Computed values

Q: What does r2SCAN give for a (110)-oriented tetragonal Pd₄Cu surface (I4/mmm, No. 139) (3.9 Å film)?
A: The mean distance to the nearest neighbour is 2.611 Å, the distance between the film's outermost nuclei is 1.942 Å and the shortest distance between two atoms is 2.548 Å.

Task: estimate the PBEsol result for a (112̄0)-oriented trigonal Fe₂Si surface (P3̄m1, No. 164) (7.8 Å film).
Answer: mean distance to the nearest neighbour 2.346 Å, distance between the film's outermost nuclei 5.985 Å and shortest distance between two atoms 2.316 Å